Computed values

At the binary-encounter-Bethe (BEB) theory on Hartree-Fock orbitals with an ωB97M-V threshold level, gaseous AlMe2(OtBu) (name: (tert-butoxo)dimethylaluminium) (remark: this method missed its lab check) shows a maximum total electron-impact ionization cross section of 20.6 Å².

According to HISS, Pd incorporated on the Ti sublattice in rutile TiO₂ (P4₂/mnm) (net magnetization 1 μB (q = +1), 0 μB (q = 0)) (remark: the same atoms are lower as another defect; depends on the cell's size; the host also self-traps holes; such values missed their lab check) has a vertical photoionisation energy for hole release from charge state +1 of 1.96 eV.

At the PW6B95-D3(BJ)//ωB97X-D3(BJ) level, the reactant complex of the gas-phase abstraction W((CH3)3CN)2(N(CH3)2)2 + CH3 → W(CH3C(CH2)(CH3)N)((CH3)3CN)(N(CH3)2)2 + CH4 (doublet spin state) (remark: not checked against measurements) shows a H − H(separated reactants) at 298 K of -10.5 kJ/mol.

At the r2SCAN level, an As dangling bond (backed by two Ga) near the interface of Al2O3 on As-terminated GaAs(001) (0.7 Å into the GaAs from interface 1, the upper As-terminated (001) face of GaAs against Al2O3, total charge -1, reaction: As-H + H in a bond of the channel → bare As + H2) (remark: one path at one site in one model; the bonds that change differ from those named; the H2 is bound to the site; an end point may not be fully relaxed; more than one step, with one saddle converged; not checked against measurements) shows a forward activation energy of 1.54 eV.

At the BEEF-vdW on rev-vdW-DF2 geometries level, an ordered monolayer of the phosphonic acid C6H7O3P (R-PO(OH)2 → RPO3H* + ½ H2, R = phenyl) on unmodified palladium (111) (coverage 3.81 molecules nm⁻², 2 per surface cell) (remark: not checked against measurements; r2SCAN+rVV10's magnetism here may be an artefact) shows a monolayer formation energy per molecule from the uncoated substrate and the vapor (negative values favorable) of -0.84 eV and a φ (uncoated substrate) of 5.48 eV.

At the RPBE//rev-vdW-DF2 level, the dissociation of Ru(acac)3* into Ru(acac)2* and acac* on Ru(0001) with 13.2 preadsorbed Al atoms per nm² (1.59 nm² cell, acac: acetylacetonate) (remark: the surface itself rearranges; the search may have missed a lower arrangement of the layer; DFT didn't follow the whole path; the reactant is unbound in this method, so this means little) shows an activation energy from the adsorbed reactant of 0.24 eV.

According to r2SCAN on HSE06 geometries, Cr incorporated on the Al sublattice in w-AlN (charge -2, spin 5/2, about C3v symmetry, nucleus: N with 4 Al at 1.88 to 1.90 Å, 3.22 Å from the atom with the most spin) (remark: in a test radical the isotropic part was over 25% off the all-electron value) has a ¹⁴N Fermi contact hyperfine constant of 2.00 MHz and an axial part b of the ¹⁴N hyperfine interaction (A∥ = a_iso + 2b) of 0.27 MHz.

At the DD-RSH-CAM level, Ca on Mo's site in 2H-MoTe2 (P63/mmc) (remark: this charge state isn't settled) shows a nearest-neighbor Ca-Te distance (charge state 0) of 2.92 Å, a calcium displacement from the lattice site in the 0 charge state of 0.02 Å, a nearest-neighbor Ca-Te distance (charge state -1) of 2.92 Å, a calcium displacement from the lattice site in the -1 charge state of 0.01 Å, a nearest-neighbor Ca-Te distance (charge state -2) of 2.92 Å and a calcium displacement from the lattice site in the -2 charge state of 0.05 Å.

According to HSE06-D3(BJ)//r2SCAN+rVV10, the ligand transfer F* + SiBr4 → Br* + SiFBr3, which hands Br to a top Al atom (originally bonded to 6 F) on (011̄2) surface of α-AlF₃ at its hexacoordinate site (simulation cell with a 1.92 nm² cross-section parallel to the surface) (remark: not checked against measurements) has an adsorption energy E_ads prior to reaction, with negative values for exothermic adsorption of -0.66 eV, an energy of reaction between the separated reactants and the separated products of -0.17 eV, a reaction energy to the adsorbed products, referenced to the separated reactants, excluding desorption of -0.77 eV and a desorption energy of the gaseous reaction product of 0.60 eV.

According to rev-vdW-DF2, the band of the bend of CH bonded to two C and Ru (mixed with the C-C stretch of CH bonded to two C and Ru; the highest in wavenumber of 7 such; 3 modes per cell) at the reacting site after the step RuCp2 → C10H9Ru* + H* (RuCp2 dissociates at a C-H bond of a ring) on Ir(111)-(2×2)-O (fcc hollow, 1/4 ML) (cell covering 1.0 square nanometres) (remark: not checked against measurements; the product may have lower forms) has an infrared intensity I_⊥ (per cell, field perpendicular to the surface plane) of 2.8 km/mol.

According to r2SCAN ΔSCF on r2SCAN+rVV10 geometries, a Cl atom (bonded to Si, and to In of the surface) of intact adsorbed SiMe3Cl on pristine InP(110) (adsorbate coverage of 0.68 per nm²) (remark: its lab check passed, but had no case like this) has a Cl 2p3/2 core-level binding energy (CLBE, from the surface's pre-adsorption vacuum level, aligned to one measured peak) of 204.91 eV.

According to HSE06, Ta incorporated on the Hf sublattice in ferroelectric orthorhombic HfO₂ (charge -1, spin 1, about C1 symmetry, nucleus: O with 3 Hf at 2.14 to 2.20 Å and 1 Ta at 2.17 Å, 2.17 Å from the atom with the most spin) (remark: the electron may be partly the host's own) has an isotropic hyperfine interaction with the oxygen-17 nucleus of 1.69 MHz, a ¹⁷O dipolar hyperfine coupling T (A∥ = a_iso + 2T) of 1.41 MHz, a ¹⁷O quadrupolar coupling constant C_Q of -1.07 MHz, a η_Q of 0.74, a spin density integrated over the atom's Voronoi cell of 0.062 electrons and a l = 1 component of the spin population in the atom's PAW sphere of 0.008 electrons.

According to HSE06 ΔSCF on r2SCAN+rVV10 geometries, an O atom (bonded to 2 Si of the surface) of reacted SOCl2 (split into Cl2S (with no bond to the surface) and O (on Si)) on Si(100)-(2×1), with one OH and one H on each dimer, and every OH on the same side of the row (coverage 0.85 per nm²) (remark: not checked against measurements; the surface is metastable, as it has a lower form; other products may be lower) has an O 1s XPS chemical shift referenced to the O atom bonded to S in the free SOCl₂ molecule of -3.41 eV.

According to PBEsol ΔSCF on r2SCAN+rVV10 geometries, a C atom (in a molecule with no bond to the surface; bonded to 3 H and O; one of 3 alike) of intact adsorbed SiPh(OMe)3 on α-cristobalite SiO2(101) with 2.4 OSiMe3 and 2.4 OH per nm² (coverage 0.61 per nm²) (remark: its lab check passed, but had no case like this; one of several forms of this termination) has a C 1s core-level binding energy (CLBE, from the surface's pre-adsorption vacuum level, aligned to one measured peak) of 291.27 eV.

At the r2SCAN+rVV10//rev-vdW-DF2 level, the reaction Co(CO)3(NO)* → Co(CO)2(NO)* + CO* on Si-terminated CoSi2(111) precovered with 2.7 N(CH3)2 per nm² (1.12 nm² cell) (remark: the same calculation in rev-vdW-DF2 missed its lab check on clean surfaces' barriers; DFT didn't follow the whole path) shows an activation energy from the adsorbed reactant of 0.35 eV.

At the HISS level, Se incorporated on the O sublattice in cubic In₂O₃ (net magnetization 0 μB (q = +4), 1 μB (q = +3)) (remark: it has rearranged away from the named sites; one charge is never the lowest (negative U); such values missed their lab check) shows a vertical defect-to-conduction-band transition energy, initial charge +3 of 3.36 eV.